Relaxed structures from a DFT study of the reaction CoCp(CO)2* → Co(CO)2* + (Cp)* on Si-terminated CoSi2(111) precovered with 6.1 I per nm²

They can include metastable forms and reference structures, such as a clean host or a free molecule. Learned potentials proposed many of the starting structures, and made any amorphous part.

A slab (Co48I9Si96), relaxed in rev-vdW-DF2 with the first 72 atoms held:
153
Lattice="13.1029 0 0 -6.5515 11.3475 0 0 0 30" pbc="T T F"
Si 4.368 0 6
Si 10.919 0 6
Si 1.092 1.891 6
Si 7.643 1.891 6
Si -2.184 3.783 6
Si 4.368 3.783 6
Si 1.092 5.674 6
Si 7.643 5.674 6
Si -2.184 7.565 6
Si 4.368 7.565 6
Si -5.46 9.456 6
Si 1.092 9.456 6
Co 2.184 0 6.772
Co 8.735 0 6.772
Co -1.092 1.891 6.772
Co 5.46 1.891 6.772
Co 2.184 3.783 6.772
Co 8.735 3.783 6.772
Co -1.092 5.674 6.772
Co 5.459 5.674 6.772
Co -4.368 7.565 6.772
Co 2.184 7.565 6.772
Co -1.092 9.456 6.772
Co 5.459 9.456 6.772
Si 0 0 7.544
Si 6.551 0 7.544
Si 3.276 1.891 7.544
Si 9.827 1.891 7.544
Si 0 3.783 7.544
Si 6.551 3.783 7.544
Si -3.276 5.674 7.544
Si 3.276 5.674 7.544
Si 0 7.565 7.544
Si 6.551 7.565 7.544
Si -3.276 9.456 7.544
Si 3.276 9.456 7.544
Si 2.184 0 9.088
Si 8.735 0 9.088
Si -1.092 1.891 9.088
Si 5.46 1.891 9.088
Si 2.184 3.783 9.088
Si 8.735 3.783 9.088
Si -1.092 5.674 9.088
Si 5.459 5.674 9.088
Si -4.368 7.565 9.088
Si 2.184 7.565 9.088
Si -1.092 9.456 9.088
Si 5.459 9.456 9.088
Co 0 0 9.861
Co 6.551 0 9.861
Co 3.276 1.891 9.861
Co 9.827 1.891 9.861
Co 0 3.783 9.861
Co 6.551 3.783 9.861
Co -3.276 5.674 9.861
Co 3.276 5.674 9.861
Co 0 7.565 9.861
Co 6.551 7.565 9.861
Co -3.276 9.456 9.861
Co 3.276 9.456 9.861
Si 4.368 0 10.633
Si 10.919 0 10.633
Si 1.092 1.891 10.633
Si 7.643 1.891 10.633
Si -2.184 3.783 10.633
Si 4.368 3.783 10.633
Si 1.092 5.674 10.633
Si 7.643 5.674 10.633
Si -2.184 7.565 10.633
Si 4.368 7.565 10.633
Si -5.46 9.456 10.633
Si 1.092 9.456 10.633
Si 0.029 0.005 12.168
Si 6.55 0.005 12.168
Si 3.269 1.905 12.171
Si 9.844 1.896 12.169
Si -0.002 3.778 12.176
Si 6.544 3.797 12.171
Si 3.266 5.693 12.17
Si 9.81 5.651 12.17
Si -0.012 7.55 12.171
Si 6.557 7.566 12.175
Si -3.286 9.444 12.171
Si 3.296 9.461 12.17
Co 4.352 0 12.919
Co 10.955 0.007 12.94
Co 7.655 1.907 12.917
Co 4.354 3.807 12.945
Co -2.205 7.539 12.942
Co 1.1 9.446 12.904
Co 1.103 1.895 12.996
Co 10.914 3.779 12.994
Co 1.082 5.675 12.977
Co 7.636 5.668 12.995
Co 4.373 7.576 12.976
Co -5.451 9.46 12.993
Si 5.459 1.897 13.647
Si -1.091 9.448 13.639
Si 2.194 11.345 13.639
Si 2.197 0.002 13.743
Si -1.078 1.896 13.733
Si 2.183 3.797 13.732
Si 8.727 3.773 13.741
Si -1.103 5.667 13.722
Si 5.449 5.683 13.729
Si 2.181 7.571 13.706
Si 8.725 7.556 13.732
Si 5.473 9.463 13.722
Si 10.935 0.002 15.198
Si 7.645 1.855 15.185
Si 4.376 3.755 15.211
Si 1.055 5.691 15.25
Si -2.205 7.547 15.201
Si 4.361 7.599 15.247
Si 1.08 9.462 15.174
Si -2.163 11.322 15.188
Si 1.136 1.871 15.273
Si 10.897 3.751 15.27
Si 7.629 5.622 15.272
Si -5.429 9.455 15.27
Co 5.478 1.849 15.945
Co -1.084 9.445 15.937
Co 2.179 11.329 15.937
Co 2.207 0.015 16.14
Co 11.995 1.916 16.103
Co 2.182 3.802 16.11
Co 8.702 3.766 16.138
Co -1.127 5.713 16.096
Co 5.433 5.679 16.105
Co 2.177 7.567 16.07
Co 8.711 7.587 16.105
Co 5.434 9.5 16.094
Si -0.005 3.8 16.549
Si 3.26 5.692 16.488
Si 6.528 7.572 16.548
Si 0.016 0.012 16.565
Si 9.78 1.798 16.588
Si 3.39 1.885 16.623
Si 6.492 3.678 16.618
Si 9.799 5.662 16.564
Si -0.043 7.651 16.584
Si -3.178 9.444 16.593
Si 3.215 9.53 16.58
Si 0.003 11.33 16.626
I 12.26 1.224 18.697
I 8.885 2.989 18.73
I 2.537 3.23 18.728
I -0.729 5.102 18.698
I 5.743 5.077 18.725
I -3.938 7.005 18.698
I 1.984 7.846 18.73
I 5.734 8.837 18.698
I -3.783 10.81 18.733
